First-principles data

| Crystal | Space group | Theory | Average DOS within approximately ±0.4 eV of the Fermi level [states/eV per atom] |
|---|---|---|---|
| rhombohedral Cu4Ag3 | R3 | DFT (r2SCAN) | 0.271 |